{"formula": "AlB3N2P2", "sg": "Cm", "case": "sheet, 1 layer", "xc": "HSE06@PBE", "calculated band-gap energy [eV]": 2.7}
{"formula": "CaSb2", "case": "(010)-cut slab, ca. 9 Å thick", "xc": "HSE03", "calculated band-gap energy [eV]": 0.0}
{"formula": "FeSe", "sg": "P6_3/mmc, No. 194", "case": "(11-20) surface plane, 7.4 Å thin film", "xc": "DFT (r2SCAN)", "calculated band-gap energy [eV]": 0.0}
{"formula": "ordered Hf0.75Zr0.25Al3", "sg": "Amm2, No. 38", "xc": "DFT (r2SCAN)", "calculated band-gap energy [eV]": 0.0}